{"formula": "otherwise hydrogen-covered silicon (110) face", "case": "band of the Si-Cl stretch of Cl bonded to Si (mixed with the motion of the slab's own bonds; one mode per cell) at the reacting site after the step BCl3(g) → BCl2* + Cl* (at two bonded surface atoms (bare Si and bare Si)), supercell cross-section 1.3 nm²", "xc": "rev-vdW-DF2", "remark": "the product may have lower forms", "mean length of the stretching bonds [Å]": 2.112}
{"formula": "P substituting for Mo at the coincidence interface of tetragonal MoSi2(110) with Ru(0001)", "case": "one solute atom per 1.24 nm², matched at 7:19 surface cells, rotated by 4.2°, Ru strained by 1.6% and 1.3%", "xc": "DFT-r2SCAN", "remark": "this method missed its lab check; an idealized interface, with no sites tried inside the Ru; the conductor would break within itself first", "Rice-Wang change in the work of separation per solute atom (negative if embrittling) (solute on the MoSi2 fracture surface) [eV]": -1.16, "change in the work of separation per area (solute on the MoSi2 fracture surface) [J/m²]": -0.15}
{"formula": "regular germanium-germanium bond with extra hydrogen close to the interface between GeO2 and Ge(001) (model 2)", "case": "d_int = 0.0 Å (in Ge, from interface #1)", "xc": "TASK", "remark": "one site in one model; one charge is only metastable; the passivant doesn't stay bonded at the defect; the same calculation in HSE06 missed its lab check", "transition level above valence band of Ge (+1/0) [eV]": 1.22}
{"formula": "NH3(ads) on Rh(211) (1.7 CH3C5H4/nm² preadsorbed)", "case": "cell cross-section 1.78 nm^2", "xc": "rev-vdW-DF2", "remark": "the layer has a lower arrangement that the search missed", "net Bader charge on the adsorbate [e]": 0.15, "work function change on adsorption [eV]": -0.37, "highest harmonic wavenumber of the adsorbate [cm-1]": 3441}
{"formula": "HfC", "sg": "Fm-3m", "case": "Si migration by the interstitial mechanism", "xc": "RPBE on r2SCAN geometries", "remark": "not checked against measurements", "migration barrier (in all three dimensions) [eV]": 2.30, "solution energy at the highest saddle (against bulk Si) [eV]": 7.78}
{"formula": "the reaction Ru(Me-amd)2(CO)2* → Ru(Me-amd)(CO)2* + Me-amd* on Ru(0001) precovered with 10.1 H per nm²", "case": "1.59 nm² cell, Me-amd: N,N'-dimethylacetamidinate", "xc": "RPBE//rev-vdW-DF2", "remark": "the search may have missed a lower arrangement of the layer; the clean surface was searched harder than the layer; it binds differently on the clean surface", "energy of the transition state less that on the clean surface, both relative to the gas [eV]": 1.41}
{"formula": "amorphous ternary oxide containing indium and zinc in a mole ratio of 2 to 1", "case": "Zn atom (bonded to 4 O; 3.75 Å from the defect) at an O vacancy holding two H (charge 0; as two H on metals; the missing O was bonded to 4 In; nearest metals In at 2.1 Å, In at 2.3 Å, In at 2.4 Å, In at 2.8 Å and Zn at 3.7 Å)", "xc": "DFT-r2SCAN", "remark": "such values missed their lab check; a learned potential made the glass", "quadrupole coupling C_Q of ⁶⁷Zn [MHz]": 18.9, "field-gradient asymmetry η": 0.33}
{"formula": "gas-phase silylation MnCp2 + SiH4 → Mn(SiH3)Cp + CpH", "xc": "PBE0-D3(BJ)//ωB97X-D3(BJ)", "remark": "not checked against measurements; a ground state's spin is unsure", "reaction enthalpy at 298 K [kJ/mol]": 87.5}